DFT results

* α-cristobalite SiO2(101) with 4.9 Q³ silanols/nm², Co atom (in CHCoO2; bonded to 2 O and C, and to 2 O of the surface) of the adsorbed product of the step O-Co(C5H5)* + HCOOH → O-Co(O2CH)* + CpH (earlier: CoCp2 binds at O-H and loses Cp as CpH), coverage 0.61 per nm²: r2SCAN ΔSCF on r2SCAN+rVV10 geometries (remark: not checked against measurements; the product may have lower forms; less sure, as electrons probably drifted into a level that the hole pulls down; about the mean of a spin-split line; functionals disagree widely; less sure for a transition metal in a compound) Co 2p3/2 CLS vs. Co bonded to 7 C in the free CoCp(CO)2 molecule 1.26 eV, final-state (screening) part of the Co 2p3/2 shift (relative to Co bonded to 7 C in gaseous CoCp(CO)2) 1.02 eV